Calculated properties

With MACE-MPA-0 (machine-learned potential), we obtain for PdCoSn₂ [Pnnm] a G_H of 31.77 GPa and an E_VRH of 86.34 GPa. With GFN1-xTB (tight binding), we obtain for 2H-SiC [P63mc] a G_H of 132.9 GPa, an E_VRH of 327.2 GPa, a c11 of 396.5 GPa, a c12 of 121.9 GPa, a c13 of 80.01 GPa and a c33 of 469.4 GPa. As measured, SiC (4-layer polytype, P63mc) has a Young's modulus of 440 GPa (ceramic, mixed 4H/6H, powder with 0.22 wt% O, 3.19 g/cm3). As measured, SiC (phase not stated) has a shear modulus of 174 GPa. With MACE-MPA-0 (machine-learned potential), we obtain for Al2GeSiO7 [Cm] a G_H of 79.06 GPa, an E_VRH of 203.8 GPa, a polycrystalline Poisson's ratio ν (Hill average) of 0.289, a longitudinal acoustic velocity (polycrystalline average) of 8.445 km s⁻¹, a S-wave velocity of the polycrystalline material of 4.601 km s⁻¹ and an elastic Debye temperature θ_D of 691.7 K. With MACE-MPA-0 (machine-learned potential), we obtain for Ba₄CaSn₅O₁₅ [P4/mmm] a G_H of 81.63 GPa, an E_VRH of 204.2 GPa, a c11 of 253.6 GPa, a c12 of 81.02 GPa, a c13 of 76.51 GPa and a c33 of 254.2 GPa. Calculations on C15 ZrZn2 [Fd-3m] with PET-OMat-S (machine-learned potential) yield a G_H of 55.41 GPa, an E_VRH of 140.4 GPa, a c11 of 176.5 GPa, a c12 of 62.58 GPa and a c44 of 54.40 GPa. Calculations on Fe₉PtNi₂ [P4/mmm] with MACE-MPA-0 (machine-learned potential) yield a G_H of 64.99 GPa, an E_VRH of 175.2 GPa, a c11 of 307.6 GPa, a c12 of 80.19 GPa, a c13 of 183.0 GPa and a c33 of 221.5 GPa. Calculations on LuAgSeTe [R3m] with PET-OMat-S+D3(BJ) (machine-learned potential) yield a G_H of 17.45 GPa, an E_VRH of 47.67 GPa, a c11 of 99.16 GPa, a c12 of 41.12 GPa, a c13 of 46.42 GPa and a c33 of 72.36 GPa. With PBE, we obtain for Sn₂Ge₃Pb₃ [P3m1] a G_H of 15.13 GPa, an E_VRH of 39.61 GPa, a c11 of 53.84 GPa, a c12 of 26.50 GPa, a c13 of 21.35 GPa and a c33 of 65.76 GPa. Calculations on SnSiO4 [P21] with SevenNet-0 (machine-learned potential) yield a G_H of 15.28 GPa, an E_VRH of 31.99 GPa, a polycrystalline Poisson's ratio ν (Hill average) of 0.047, a longitudinal acoustic velocity (polycrystalline average) of 3.025 km s⁻¹, a S-wave velocity of the polycrystalline material of 2.085 km s⁻¹ and an elastic Debye temperature θ_D of 264.8 K. Calculations on Pd4Au3Ag2Sn3 [P-3m1] with PET-OMat-S (machine-learned potential) yield a G_H of 11.80 GPa, an E_VRH of 34.13 GPa, a c11 of 147.6 GPa, a c12 of 91.80 GPa, a c13 of 84.08 GPa and a c33 of 141.3 GPa. Calculations on CrNbCN [R3m] with PET-OMat-S (machine-learned potential) yield a G_H of 71.02 GPa, an E_VRH of 195.0 GPa, a c11 of 461.8 GPa, a c12 of 187.7 GPa, a c13 of 165.5 GPa and a c33 of 363.2 GPa. Calculations on SrHfC3N6 [R3] with PET-OMAD-S (machine-learned potential) yield a G_H of 19.16 GPa, an E_VRH of 48.83 GPa, a c11 of 52.86 GPa, a c12 of 29.06 GPa, a c13 of 17.98 GPa and a c33 of 92.45 GPa.